Computed values

formula & space group & system & theory & remark & result & experimental value \\
\hline
interstitial O in amorphous In-Zn oxide (In:Zn = 2:1) & - & mean over sites & DFT-r2SCAN & a learned potential made the glass; not checked against measurements, and a related check on crystals missed & transition level above valence band (0/-2) 0.44 eV & - \\
Cl atom loss from gaseous TeCl(SH) to form Te(SH) & - & - & ωB97M-V//ωB97X-D3(BJ) & not checked against measurements & bond dissociation energy at 0 K 2.58 eV & - \\
H-terminated Si(001)-(2×1) except at the reaction site & - & reaction SnH4(g) → SnH3* + H* (dissociative adsorption) at the two atoms of one dimer (bare Ge and bare Ge), 2.36 nm² simulation cell & RPBE//r2SCAN+rVV10 & not checked against measurements & adsorption energy before reaction (negative if bound) -0.04 eV; reaction energy (from the separated reactants to the product) -1.44 eV & - \\
gaseous RuCpCl(CO)2⁻ & - & doublet, anion of: dicarbonylchloro(cyclopentadienyl)ruthenium & ωB97X-D3(BJ) & - & Hirshfeld charge on the Ru atom 0.28 e; Hirshfeld charge on the cyclopentadienyl ligand -0.35 e; Hirshfeld charge on the Cl atom -0.56 e; Hirshfeld charge on each carbonyl ligand -0.19 e; Hirshfeld spin population on the Ru atom 0.68; Hirshfeld spin population on the cyclopentadienyl ligand 0.14 & - \\
sapphire (aluminium oxide) & - & carbon interstitial, net magnetization 1 μB (q = -1), 0 μB (q = -2) & DFT-HSE06 & such values missed their lab check & relaxation energy (charge -1, from the geometry of charge -2) 1.65 eV; Huang Rhys factor (charge -1, from the geometry of charge -2) 37; effective phonon energy (charge -1, along the -1/-2 configuration coordinate) 37 meV; relaxation energy (charge -2, from the geometry of charge -1) 2.03 eV; Huang Rhys factor (charge -2, from the geometry of charge -1) 32; effective phonon energy (charge -2, along the -1/-2 configuration coordinate) 57 meV & - \\
the gas-phase dissociation WCl5(SMe2) → WCl4(SMe2) + Cl & - & - & PBE0-D3(BJ)//ωB97X-D3(BJ) & not checked against measurements & bond dissociation energy at 0 K 2.66 eV & - \\
reaction cyclo[CH2CH2CHCHCH]* → CpH* + H* on Sc/Si-terminated ScSi(010) (axes c < a < b) & - & - & optB88-vdW//rev-vdW-DF2 & the same calculation in rev-vdW-DF2 missed its lab check; the barrier may be too low, as DFT didn't follow the whole path & activation barrier from the adsorbed reactant 0.83 eV & - \\
Ga2Cl6 adsorbed on silanol-terminated α-cristobalite SiO2(101), 4.9 single (non-geminal) silanols per nm² & - & non-dissociative adsorption, θ = 0.61 nm⁻² & rev-vdW-DF2//r2SCAN+rVV10 & the same calculation in r2SCAN+rVV10 missed its lab check; partly dissociated, with a bond stretched by over 18% & adsorption energy (negative if bound) -0.94 eV & - \\
reaction TiCl4(g) + 1/2 [AlCl3]2(g) + 7/2 H2(g) → TiAl(s) + 7 HCl(g) & - & - & r2SCAN+rVV10//rev-vdW-DF2 & this method missed its lab check, putting depositions too far uphill & electronic reaction energy 7.97 eV; reaction free energy with each gas at 1 bar (200 °C) 6.56 eV; reaction free energy with each gas at 1 bar (300 °C) 6.26 eV; reaction free energy with each gas at 1 bar (400 °C) 5.97 eV & - \\
wurtzite Al0.75Sc0.25N with hafnium substituted on 6.25% of cation sites and a compensating cation-vacancy concentration of 2.08% of cation sites & - & (0001) epitaxial film, +1% biaxial strain, alloy modeled by one Al32Sc12Hf3N48 SQS & DFT (LDA) & not checked against measurements & longitudinal sound speed along c at open circuit 7.91 km/s & - \\
otherwise H-terminated 4H-SiC(0001) & - & reaction SiH3* + H* → SiH2* + H2(g) (elimination from an adsorbed fragment; the group's H leaves with the other site's H, and its Si atom bonds to that site) at two neighbouring top atoms (Si-SiH3 and Si-H), computational cell spanning 0.98 nm^2 & r2SCAN+rVV10 & - & H-H distance at the transition state (a bond that the reaction forms) 0.94 Å; Si-Si distance at the transition state (a bond that the reaction forms) 3.00 Å; Si-H distance at the transition state (a bond that the reaction breaks, shorter of two) 1.81 Å; Si-H distance at the transition state (a bond that the reaction breaks, longer of two) 2.21 Å; lower bound on the transition state's imaginary frequency 1060 cm-1 & - \\
amorphous InGaZnO_x (In/Ga/Zn molar ratio 1/1/2) & - & Zn atom (bonded to 4 O; 2.60 Å from the defect) at interstitial H (charge +1; as a hydroxyl; nearest metals Ga at 2.3 Å, Zn at 2.4 Å, Zn at 2.5 Å, Zn at 2.6 Å and In at 3.1 Å) & DFT-r2SCAN & such values missed their lab check; a learned potential made the glass & quadrupole coupling C_Q of ⁶⁷Zn 30.5 MHz; field-gradient asymmetry η 0.88 & - \\
Si dangling bond (backed by three O) with added SH near the interface of SiO2 on the polar faces of 4H-SiC & - & 4.6 Å deep in amorphous SiO2 measured from interface 1, SiO2 on the (0001) Si face of 4H-SiC & DFT-r2SCAN & one site in one model; the site was built around H, so may be tight; a lower structure may be missing; not checked against measurements & passivation reaction energy (negative if exothermic) exchanging atoms with orthorhombic S8 and H2 molecules (Fermi level at mid-gap of 4H-SiC) -2.15 eV; passivation reaction energy (negative if exothermic) from H2S, releasing 1/2 H2 (Fermi level at mid-gap of 4H-SiC) -1.87 eV & - \\
AlN(0001) surface with 3/4 of the topmost Al atoms terminated by NH2 and the remaining 1/4 by NH3 & - & surface Al atom (bonded to 3 N, and to F of the adsorbate; 2.0 Å below the adsorbate-free surface's top heavy atom) beside reacted F2 (split into HF (with H from the slab, with no bond to the surface) and F (on Al)), 1.00 nm⁻² coverage & r2SCAN+rVV10 & the slab has an unscreened polarization field; other products may be lower & shortest bond length Al-N 1.87 Å; longest bond length Al-N 1.88 Å; bond length Al-F (to the adsorbate) 1.73 Å & - \\
t-phase ZrO2 (space group P42/nmc) with 6.25 cation% Ge & - & in-plane cell vectors of the polar phase's (111) plane scaled by -3% biaxial strain, own orientation of lowest energy, one special quasi-random Zr30Ge2O64 cell & r2SCAN+rVV10 & not checked against measurements; the tetragonal cell is distorted, and is tetragonal only on average & shortest edge of the pseudocubic cell 5.055 Å; middle edge of the pseudocubic cell 5.063 Å; longest edge of the pseudocubic cell 5.249 Å & - \\
O-site F dopant in amorphous InGaZnO (In/Ga/Zn = 3/1/1) & - & O site, original bond lengths Ga–O 1.86 Å, Zn–O 2.06 Å, In–O 2.34 and 2.48 Å, E_F at the CBM, referenced to ½F2 and ½O2 & DFT-r2SCAN & a learned potential made the glass; not checked against measurements; one site in one model & formation energy (charge +1) -1.82 eV & - \\
interstitial O in loosely packed, low-density amorphous InGaZnO4 (4.75 g/cm³) & - & peroxide-type site, coordination in charge state 0: O_a (Zn 2.01 Å, In 2.25 Å), O_b (Ga 1.90 Å, In 2.27 Å) & DFT-HSE06 & a learned potential made the glass; not checked against measurements, and a related check on crystals missed; a single hole may be bound too weakly; one site in one model; includes a lasting rearrangement of the glass; a lower form of another sort isn't counted & transition level below conduction band (0/-1) 0.58 eV; transition level below conduction band (-1/-2) 1.40 eV; transition level above valence band (0/-1) 2.01 eV; transition level above valence band (-1/-2) 1.18 eV & - \\
non-crystalline Si3N4 with 4.3 surface NH2 and 4.3 surface NH per square nanometer & - & (ethylcyclopentadienyl)(pyrrolyl)ruthenium adsorbed on a full inhibitor layer of acetylacetone (enol) (bound by Hacac + NH2* → C5H7O2* + NH3; 3.4 per nm²), 1.16 nm² periodic slab model & r2SCAN+rVV10 & one patch of a glass that a learned potential made; the slab has a lower form & shortest distance from the molecule's Ru to an inhibitor's H 3.09 Å; height of the precursor's Ru above the undisturbed layer's top heavy atom 2.3 Å; net Bader charge of the adsorbed molecule 0.02 e & - \\
reaction AlH(Cp)* → AlH* + (Cp)* on Al-terminated Al3Ta(110) & - & - & rev-vdW-DF2 & this method missed its lab check; the saddle has no imaginary mode on a rigid slab & activation barrier from the adsorbed reactant 0.72 eV & - \\
dissociation of adsorbed OBO into adsorbed BO and O on Ir(211) & - & - & optB88-vdW//rev-vdW-DF2 & not checked against measurements & reaction energy (each species adsorbed separately) 0.34 eV & - \\
La7Ir3 & No. 186 & crystal structure from r2SCAN & PBEsol + Boltzmann transport with a constant mean free path & the same calculation in r2SCAN missed its lab check & apparent carrier density from the size of the mean Hall coefficient at 295 K 1.56 ×10²² cm⁻³; Hall mobility at 295 K per nm of mean free path 1.43 cm²/(V s) & - \\
BuSH adsorbed on hydroxylated monoclinic ZrO2(-111), with 4.5 bridging OH per nm² & - & coverage 0.75 per nm², reacted: split into C4H9S (on Zr) and H (on O), 1 S-H bond opened & r2SCAN+rVV10 & not checked against measurements; other products may be lower & reactive adsorption energy from the gas (negative if exothermic) -1.28 eV & - \\
(110) face of silicon whose topmost atoms each carry a single hydrogen atom & - & surface Si atom (bonded to 4 Si; 1.9 Å below the surface's top heavy atom; one of 12 alike) & r2SCAN ΔSCF on r2SCAN+rVV10 geometries & - & core-level Si 2p3/2 binding energy (from the vacuum level, calibrated to one measured line) 103.92 eV; core-level Si 2p3/2 binding-energy shift (relative to the substrate's own line) 0.04 eV; initial-state part of the Si 2p3/2 shift (relative to the substrate's own line) -0.03 eV; final-state (screening) part of the Si 2p3/2 shift (relative to the substrate's own line) 0.07 eV & - \\
product-complex minimum on the gas-phase potential energy surface for Al(CH3)3 + Si(NH2)(OSiH3)3 → Al(CH3)2(NH2) + Si(CH3)(OSiH3)3 & - & singlet; second reactant: a molecular model of an amino group on oxide; surface modeled: silicon oxynitride & PBE0-D3(BJ)//ωB97X-D3(BJ) & not checked against measurements & enthalpy at 298 K relative to the separated reactants -129.9 kJ/mol & - \\
gas-phase In(O2CH)2 fragmentation yielding In(O2CH) and O2CH & - & - & r2SCAN-D4//ωB97X-D3(BJ) & not checked against measurements & bond dissociation energy at 0 K 2.15 eV & - \\
HfF4 in the amorphous phase & - & ligand transfer F* + SiCl4 → Cl* + SiFCl3, which hands Cl to a top Hf atom (originally bonded to 6 F), in-plane supercell area: 1.39 nm2 & transition-state theory on RPBE//r2SCAN+rVV10 & r2SCAN+rVV10 missed its lab check on barriers; one site of one small amorphous model & log10 of the rate of crossing the barrier in s⁻¹ (from the gas at 1 Torr, per free site, 150 °C) -16.8; log10 of the rate of crossing the barrier in s⁻¹ (from the gas at 1 Torr, per free site, 250 °C) -13.5; log10 of the rate of crossing the barrier in s⁻¹ (from the gas at 1 Torr, per free site, 350 °C) -11.3 & - \\
Al(C2H5)3 adsorbed on O-precovered (15.8 nm⁻²) Al-terminated RuAl(100) & - & periodic surface cell of 1.07 square nanometres & rev-vdW-DF2 & this method missed its lab check on clean surfaces; the surface itself rearranges; an adsorbed state may be short-lived; it may split as it lands; may include a further rebuilding of the surface & adsorption energy (negative if bound) -1.96 eV; change in adsorption energy from the clean surface (positive if weaker) -0.27 eV & - \\
Ni3Al & Pm-3m & C trapped at a vacancy of Al & r2SCAN+rVV10 on rescaled r2SCAN geometries & not checked against measurements; run without spin, though r2SCAN would give the crystal moments & log10 of the vacancies per host atom needed to trap half of the C (100 °C) -4.1; log10 of the vacancies per host atom needed to trap half of the C (400 °C) -2.9; log10 of the vacancies per host atom needed to trap half of the C (800 °C) -2.4 & - \\
gold & No. 225 & free-standing (111) slab, 0.24 nm thick,, thickness 1 ML, temperature 300 K, current direction [10-1] & PBEsol on rescaled r2SCAN geometries & not checked against measurements & ballistic conductance per width (Fermi level shifted by -0.2 eV) 2.98 G₀/nm; ballistic conductance per width (Fermi level shifted by -0.1 eV) 3.13 G₀/nm; ballistic conductance per width (Fermi level shifted by +0.1 eV) 3.21 G₀/nm; ballistic conductance per width (Fermi level shifted by +0.2 eV) 3.25 G₀/nm & - \\
reaction H2O2 + Ge(OH)(GeH3)3 → H2O + Ge(OH)(GeH3)2(OGeH3) in aqueous solution & - & 1 M undissociated species in pure water, implicit solvent only & DLPNO-CCSD(T)/CBS//B3LYP-D4 plus ωB97M-V/SMD solvation & checked against only a few measurements & Gibbs energy of reaction at 25 °C -368.8 kJ/mol & - \\
W & Pm-3n & neutral W vacancy, the lowest of the inequivalent W sites & RPBE on rescaled r2SCAN geometries & not checked against measurements & defect formation energy 3.53 eV & W (bcc, Im-3m): vacancy formation energy = 3.6 eV (quenching) \\
reactant complex of the gas-phase oxidative addition Mo(CH2CHCH2)Cp(CO) + CH3CH2I → Mo(CH2CHCH2)(C2H5)CpI(CO) & - & calculated as a singlet & ωB97X-D3(BJ) & - & entropy at 298 K and 1 bar relative to the separated reactants -183.9 J/(mol K); total Hirshfeld charge on the first reactant's atoms -0.20 e & - \\